First-principles data

## Sn2Si2Ge3C (space group Cm)
DFT-PBE results
shortest nearest-neighbor distance: 2.066 Å

## Ge2SiN4 (space group P21/m)
DFT-PBE results
shortest nearest-neighbor distance: 1.738 Å

## ordered InAs0.5Sb0.5 (space group Cm)
DFT-PBEsol results
shortest nearest-neighbor distance: 2.787 Å

## Li2VO3 (space group Cc)
DFT-PBE results
shortest nearest-neighbor distance: 1.940 Å

## IrCS4 (space group P21/c)
DFT-PBEsol results
shortest nearest-neighbor distance: 1.569 Å

## Si2COS (space group Cc)
DFT-PBEsol results
shortest nearest-neighbor distance: 1.639 Å

## GaBAl2As2Sb2 (space group Cm)
DFT-PBEsol results
shortest nearest-neighbor distance: 2.090 Å

## ordered In0.25Al0.75As (space group Cm)
DFT-PBEsol results
shortest nearest-neighbor distance: 2.435 Å

## t-HfO2(100) surface, 8.8 Å film
DFT-r2SCAN results
remark: doubtful
shortest nearest-neighbor distance: 1.993 Å

## MnSbS2Br (space group C2/m)
DFT-PBEsol results
shortest nearest-neighbor distance: 2.458 Å

## Cs2TeCl6(111) surface (space group Fm-3m), 11.6 Å film
DFT (LDA) results
remark: doubtful
shortest nearest-neighbor distance: 2.532 Å

## Ti2N2O (space group Cc)
DFT-PBE results
shortest nearest-neighbor distance: 1.859 Å

## RhSi (space group P21/c)
DFT-PBE results
shortest nearest-neighbor distance: 2.421 Å

## M-YTaO4
DFT-PBE results
shortest nearest-neighbor distance: 1.878 Å

## Li2Au3Sn (space group C2/m)
DFT-PBE results
shortest nearest-neighbor distance: 2.758 Å

## beta-Ga2Se3 (space group Cc)
DFT-PBEsol results
shortest nearest-neighbor distance: 2.356 Å

## Nb2Se3 (space group P21/m)
DFT-PBE results
shortest nearest-neighbor distance: 2.528 Å

## NbW (space group P21/m)
DFT-PBE results
shortest nearest-neighbor distance: 2.774 Å

## PdNiSi2 (space group P21/m)
DFT-PBE results
shortest nearest-neighbor distance: 2.294 Å

## WMoGe2Si2 (space group C2/m)
DFT-PBE results
shortest nearest-neighbor distance: 2.643 Å

## InGa5P6 (space group Cm)
DFT-PBEsol results
shortest nearest-neighbor distance: 2.340 Å

## MnFe2Co2 (space group C2/m)
DFT-PBEsol results
shortest nearest-neighbor distance: 2.414 Å

## GaAl2P3 (space group Cc)
DFT-PBE results
shortest nearest-neighbor distance: 2.382 Å

## Ta5MoC6 (space group C2/m)
DFT-PBEsol results
shortest nearest-neighbor distance: 2.186 Å

## Ta5NbC6 (space group C2/m)
DFT-PBE results
shortest nearest-neighbor distance: 2.220 Å

## Mg5ZnO6 (space group C2/m)
DFT-r2SCAN results
shortest nearest-neighbor distance: 2.080 Å

## ordered Ta0.5Nb0.5Al3 (space group C2/m)
DFT-PBEsol results
shortest nearest-neighbor distance: 2.704 Å

## Ru2Rh (space group C2/m)
DFT-r2SCAN results
shortest nearest-neighbor distance: 2.629 Å

## GaAl2 (space group C2/c)
DFT-PBEsol results
shortest nearest-neighbor distance: 2.820 Å

## GeSiN2O (space group Cm)
DFT-PBE results
shortest nearest-neighbor distance: 1.647 Å

## Cd3SSeTe (space group Cm)
DFT-PBE results
shortest nearest-neighbor distance: 2.575 Å

## CoPtGeSi (space group P21)
DFT-PBEsol results
shortest nearest-neighbor distance: 2.296 Å